Si, Ge_Si–Te_Si, charge 0, atom: Ge with 3 Si at 2.36 to 2.37 Å and 1 Te at 2.76 Å, part of the defect; r2SCAN ΔSCF (remark: such values missed their lab check; one k-point can split like atoms by about 0.3 eV); initial-state part of the Ge 2p shift (relative to Ge on Si's site at charge 0) 0.43 eV
OH⁻ attack on a GeH2(SiH3)-SiH3 cluster representing SiGe with Ge–Si bond rupture in aqueous medium, 2 additional explicit water molecules, 1 M etchant, direct pathway without adduct formation; DLPNO-CCSD(T)/CBS//B3LYP-D4 plus ωB97M-V/SMD solvation (remark: this method missed its lab check; the change with temperature is unreliable; ωB97M-V's barriers for Ge and SiGe are far above those from measured etch rates); log10 of the Eyring rate per bond in s⁻¹ (80 °C, 1 mol/L of etchant) -5.1
amorphous ternary oxide containing gallium and zinc in a mole ratio of 1 to 2, Zn atom (bonded to 4 O; 3.01 Å from the defect) at an O vacancy holding one H (charge -1; as H on metal; the missing O was bonded to 1 Ga and 3 Zn; nearest metals Zn at 1.7 Å, Ga at 1.9 Å, Zn at 1.9 Å, Zn at 2.0 Å and Zn at 3.5 Å); LAK on r2SCAN geometries (remark: such values missed their lab check; a learned potential made the glass; it may ionize in a larger cell; metals trap two of the electrons, and in HSE06 such forms are almost never as stable as charge +1); quadrupole coupling C_Q of ⁶⁷Zn 14.5 MHz
amorphous ternary oxide containing indium and zinc in a mole ratio of 1 to 3, O atom (bonded to 2 In and 2 Zn; 2.01 Å from the defect) at an O vacancy holding two H (charge +2; as one H on metal and a hydroxyl; the missing O was bonded to 3 In and 1 Zn; nearest metals Zn at 1.7 Å, In at 2.0 Å, In at 2.6 Å, In at 3.0 Å and In at 3.6 Å); HSE06 on r2SCAN geometries (remark: such values missed their lab check; a learned potential made the glass); quadrupole coupling C_Q of ¹⁷O -3.51 MHz
reaction cyclo[C(CH3)CH2CH2CHCH]* → MeCpH* + H* on Hf/N-terminated HfN(100), MeCpH: 1-methylcyclopentadiene; harmonic transition-state theory on r2SCAN+rVV10//rev-vdW-DF2 (remark: the same calculation in rev-vdW-DF2 missed its lab check on barriers); log10 of the forward rate constant in s⁻¹ (200 °C) 1.3; log10 of the forward rate constant in s⁻¹ (300 °C) 3.5; log10 of the forward rate constant in s⁻¹ (400 °C) 5.0; log10 of the backward rate constant in s⁻¹ (300 °C, per site at unit coverages) 0.2
O vacancy whose neighbors include 2 N in place of 2 O, near the interface of a-HfO2 on a-InGaZn4O7, 0.2 Å into the a-HfO2 from interface 1; HISS (remark: one site in one model; the defect moves or rebonds away from this site; a lower structure may be missing; involves a charge at which two N have bonded as N2 or its anion; its depth differs with its charge; not checked against measurements); passivation reaction energy (negative if exothermic) exchanging atoms with N2 molecules and O2 molecules (Fermi level at mid-gap of amorphous InGaZn4O7) 2.46 eV
lone Cu adatom on two epitaxial Ag monolayers strained to the in-plane lattice of the underlying Ru(0001); RPBE (remark: the same calculation in r2SCAN+rVV10 missed its lab check on metal adatoms; a lower site may have been missed; the adatom is metastable, as it's lower once it enters or rearranges the surface; the added element's arrangement is assumed); adsorption energy from the free atom (negative if bound) -2.831 eV
a single O adatom on Re(0001); r2SCAN+rVV10 (remark: this method missed its lab check on barriers); hopping diffusion barrier in the easiest direction 0.903 eV
HfZrO4 [Pc], C on O's site next to interstitial H, on the O site with 2 Hf + 2 Zr neighbours at a mean 2.19 Å, net spin 1 μB at charge 0 and 0 μB at charge -1, in a metastable form at charge 0; DD-r2SCAN (remark: one charge is never the lowest (negative U); the host also self-traps holes; such values missed their lab check); vertical emission energy if radiative (hole capture at charge -1) 1.86 eV; vertical photoionization energy (hole release from charge 0) 4.02 eV
ScAl7N8 [Cm], interstitial Ta, an ordered alloy; DD-RSH-CAM; distance from the Ta atom to its nearest neighbour, N (charge -1) 2.08 Å; distance from the Ta atom to its nearest neighbour, N (charge -3) 2.09 Å
CdTe (cadmium telluride), Al_i; HSE (remark: the guest may have taken a host atom's site); distance from the Al atom to its nearest neighbour, Cd (charge +1) 2.63 Å
gaseous TeCl(NHtBu)⁻, doublet, anion of: (tert-butylamido)chlorotellurium; ωB97X-D3(BJ); Te-Cl distance 2.799 Å; Te-N distance 2.077 Å; Cl-Te-N angle 160 degrees